Calculated properties

Mg2Zn3SSe4 in R3m / HSE / calculated band gap: 2.64 eV
BaRhO6I in P312 / HSE / calculated band gap: 3.33 eV
ordered Mg0.5Cd0.5Te in P-4m2, at 1.5 GPa / HSE / calculated band gap: 2.44 eV
BeHgCdTe3 in Imm2 / revPBE0 / calculated band gap: 2.01 eV
NiCuAl2 in R3m / revTPSS / calculated band gap: 0.00 eV
RbKSe in Pnma / r2SCAN+D3(BJ)-ATM / calculated band gap: 2.62 eV
YFeSi2 in C2/m / r²SCAN / calculated band gap: 0.00 eV
Y4S in R-3m / r2SCAN+SOC / calculated band gap: 0.00 eV
Sc2RuCo in Fm-3m / HSE / calculated band gap: 0.00 eV
ZrSn2S3Se3 in P3m1, lattice fixed to that of ZrPt2S3Se3 / M06-SX / calculated band gap: 0.83 eV
TiPd2 in Fmmm / SOGGA / calculated band gap: 0.00 eV
TiHg in P4/nmm / HSE / calculated band gap: 0.00 eV
Mg2C3 (magnesium sesquicarbide) in C2/m / MGGAC / calculated band gap: 2.17 eV
Pt2S2SeTe in Pm / HSE06+D3(BJ) / calculated band gap: 0.00 eV
SnGe in P3m1, at 1.5 GPa / GGA-PBEsol / calculated band gap: 0.00 eV
Nb2Al in I4/mcm / r2SCAN+rVV10 / calculated band gap: 0.00 eV [experiment: Nb2Al (P42/mnm): band gap 0 eV (a metal, no gap)]
half-Heusler ZrRhSb, +1.5% (110) biaxial strain / HSE / calculated band gap: 1.37 eV
Ag2GaAlO4 in I-4 / HSE12 / calculated band gap: 2.51 eV
Zr2Cr3Ir in R-3m, lattice fixed to that of Zr2V3Ir / HSE / calculated band gap: 0.00 eV
InGa5As6 in P3m1 / revPBE0 / calculated band gap: 1.45 eV
alpha-calcium fluoride / HSE / calculated band gap: 9.31 eV [experiment: band gap 11.8 eV (indirect)]
Ti3Fe2Ga in P4/mmm / MS-B86bl / calculated band gap: 0.00 eV
V5Pd in Cmmm, uniaxial strain ∥ [001]: -2.25%, transverse dimensions constant / MS-B86bl / calculated band gap: 0.00 eV
LaScNi2Sn2 in P-3m1, +2.25% shear strain between [11-20] and [0001] / LDA / calculated band gap: 0.00 eV